Computed values

Within r2SCAN meta-GGA, CaRh4As3 (P4/mmm) (remark: metallic, and in good metals electrons carry most of the heat) is found to have a bulk-to-shear modulus ratio of 2.20, a longitudinal speed of sound of 5.06 km/s, a transverse sound velocity of 2.69 km/s, a vm of 3.01 km/s, a Debye temperature of 349 K and an amorphous limit of the lattice thermal conductivity of 0.88 W/(m·K).
Sr₂GeTe₂S₂ (P2₁/m, monoclinic) was studied in r²SCAN+rVV10, where its magnitude of the S quadrupole coupling constant equals 21.2 MHz and its highest NQR transition frequency for S equals 10.6 MHz.